Simulation summary

Q: What does DFT-r2SCAN give for In2AlAs2Sb [P-3m1] (-1.5% biaxial strain in the (0001) plane)?
A: The electronic density of states near the Fermi level (within about 0.2 eV) is 0.397 states/eV per atom, the strain energy per atom is 3.717 meV per atom and the average in-plane stress (tensile positive) is -1.764 GPa.

Task: estimate the DFT-r2SCAN result for IrNi4 [Immm].
Answer: electronic density of states near the Fermi level (within about 0.2 eV) 1.277 states/eV per atom, spin polarization near the Fermi level -53.27 % and max. atomic spin moment m$_s$ 0.784 μB

Task: estimate the BEEF-vdW result for Ti$_2$AlN MAX phase (+0.8% uniaxial strain along [0001]).
Answer: electronic density of states near the Fermi level (within about 0.2 eV) 0.483 states/eV per atom

Q: What does DFT-PBEsol give for AlSbSe$_4$ [C2/m]?
A: The electronic density of states near the Fermi level (within about 0.2 eV) is 0.414 states/eV per atom.

Task: estimate the DFT-r2SCAN result for Ru$_3$CoAgAl$_4$ [Fmm2] (+3.6% biaxial strain in the (001) plane, other dimensions held) (remark: doubtful: the average over energy may be far from the value at the Fermi level itself, and can even change the other way).
Answer: electronic density of states near the Fermi level (within about 0.2 eV) 0.389 states/eV per atom

Q: What does DFT-r2SCAN give for Y$_2$TaNbSn$_2$ [P$\bar{4}$m2] (+1.5% shear strain between [110] and [001])?
A: The electronic density of states near the Fermi level (within about 0.2 eV) is 0.972 states/eV per atom, the strain energy per atom is 0.851 meV per atom and the shear stress is 0.764 GPa.

Task: estimate the DFT-PBEsol result for MnFeCoNi [I$\bar{4}$m2] (at 12 GPa).
Answer: electronic density of states near the Fermi level (within about 0.2 eV) 1.124 states/eV per atom, Fermi velocity averaged over the Fermi surface 2.575 10⁵ m/s, spin polarization near the Fermi level 34.51 %, max. atomic spin moment m$_s$ 1.756 μB, E$_{MAE}$ (easy axis > 0) 0.021 meV per atom and E$_{MCA}$/V (easy axis positive) 0.343 MJ/m³

Task: estimate the DFT-HSE06 result for Sn$_3$S [Pmm2] (+3% biaxial strain in the (001) plane) (remark: doubtful: the k-mesh, or the interpolation on it, may be too coarse).
Answer: electronic density of states near the Fermi level (within about 0.2 eV) 0.299 states/eV per atom and Fermi velocity averaged over the Fermi surface 9.743 10⁵ m/s

Task: estimate the DFT-r2SCAN result for Ti$_2$NiZn$_5$ [I4/mmm] (+1% biaxial strain in the (110) plane).
Answer: electronic density of states near the Fermi level (within about 0.2 eV) 0.645 states/eV per atom, strain energy per atom 1.035 meV per atom and average in-plane stress (tensile positive) 1.258 GPa

Q: What does DFT-r2SCAN give for CaCuZn$_2$Se$_4$ [I$\bar{4}$2m] (+2.4% uniaxial strain along [110]) (remark: doubtful: the average over energy may be far from the value at the Fermi level itself, and can even change the other way)?
A: The electronic density of states near the Fermi level (within about 0.2 eV) is 0.963 states/eV per atom.

Task: estimate the DFT-PBEsol result for CrZn [P4/nmm].
Answer: electronic density of states near the Fermi level (within about 0.2 eV) 0.743 states/eV per atom and Fermi velocity averaged over the Fermi surface 2.639 10⁵ m/s

Q: What does WC give for Ni$_3$Se$_2$ [Cmcm]?
A: The electronic density of states near the Fermi level (within about 0.2 eV) is 0.785 states/eV per atom.

Q: What does AM05 give for MnRh2In [P4/mmm] (+2% biaxial strain in the (001) plane)?
A: The electronic density of states near the Fermi level (within about 0.2 eV) is 0.721 states/eV per atom, the Fermi velocity averaged over the Fermi surface is 2.449 10⁵ m/s, the spin polarization near the Fermi level is 62.65 % and the max. atomic spin moment m$_s$ is 3.686 μB.

Q: What does revTPSS give for ZrTiVN$_3$ [P3m1] (+1.6% biaxial strain in the (0001) plane)?
A: The electronic density of states near the Fermi level (within about 0.2 eV) is 0.537 states/eV per atom, the strain energy per atom is 6.624 meV per atom and the average in-plane stress (tensile positive) is 6.765 GPa.

Q: What does DFT-HSE06 give for HfTiN [P4/nmm]?
A: The electronic density of states near the Fermi level (within about 0.2 eV) is 0.341 states/eV per atom, the Voigt–Reuss–Hill shear modulus is 128.3 GPa, the isotropic Young's modulus in the Voigt–Reuss–Hill (VRH) scheme is 318.7 GPa, the C11 is 367.8 GPa, the C12 is 138.6 GPa and the C13 is 134.6 GPa.

Q: What does DFT-PBEsol give for TiIn7 [Fm-3m]?
A: The electronic density of states near the Fermi level (within about 0.2 eV) is 0.698 states/eV per atom, the C11 is 73.85 GPa and the C12 is 49.83 GPa.